Calculated properties

r2SCAN+rVV10 predicts that La2NI2 in No. 166 (remark: the magnetic order is undecided) has a magnetic moment of 0.04 Bohr magnetons per atom.
HSE gives CsYSe2 in R-3m a calculated energy gap of 2.63 eV.